Formula & System & Functional & Remark & Result \\
\hline
the second transition state in the aqueous cleavage of the B-O bond of [B(OH)3-OSiH3]⁻ (a cluster model of borosilicate glass) by water (helped by H3PO4) & 3 further explicit waters, etchant at 1 mol/L, dissociative path; at this point: B-O forms & ωB97M-V/SMD//B3LYP-D4 & - & net atomic charge of the boron centre from intrinsic atomic orbitals 0.93 e; net atomic charge of the leaving O from IAO population analysis -0.91 e; Wiberg bond index (WBI) for the incipient B–O bond 0.28 \\
second transition state in the aqueous cleavage of the B-O bond of [B(OH)3-OSiH3]⁻ (a cluster model of borosilicate glass) by H3PO4 & 3 further explicit waters, etchant at 1 mol/L, dissociative path; at this point: B-O forms & ωB97M-V/SMD//B3LYP-D4 & - & net atomic charge of the boron centre from intrinsic atomic orbitals 0.90 e; net atomic charge of the leaving O from IAO population analysis -0.90 e; Wiberg bond index (WBI) for the incipient B–O bond 0.35 \\
intermediate in the aqueous cleavage of the B-O bond of [B(OH)2(OOH)-OH]⁻ by H2O2 (keeping its O-O bond) & 3 further explicit waters, etchant at 1 mol/L, dissociative path; at this point: with the bond broken and nothing in its place & ωB97M-V/SMD//B3LYP-D4 & - & net atomic charge of the boron centre from intrinsic atomic orbitals 0.96 e; net atomic charge of the leaving O from IAO population analysis -0.78 e \\
second transition state in the aqueous cleavage of the B-F bond of [B(OH)3-F]⁻ by water & 3 further explicit waters, in pure water, dissociative path; at this point: B-O forms & ωB97M-V/SMD//B3LYP-D4 & - & net atomic charge of the boron centre from intrinsic atomic orbitals 0.93 e; net atomic charge of the leaving F from IAO population analysis -0.70 e; Wiberg bond index (WBI) for the incipient B–O bond 0.32 \\
second transition state in the aqueous cleavage of the B-O bond of [B(OH)3-OSiH3]⁻ (a cluster model of borosilicate glass) by HF2⁻ & 3 further explicit waters, etchant at 1 mol/L, dissociative path; at this point: B-F forms & ωB97M-V/SMD//B3LYP-D4 & continuum solvation is poor at so high a charge & net atomic charge of the boron centre from intrinsic atomic orbitals 0.91 e; net atomic charge of the leaving O from IAO population analysis -0.94 e; Wiberg bond index (WBI) for the incipient B–F bond 0.28 \\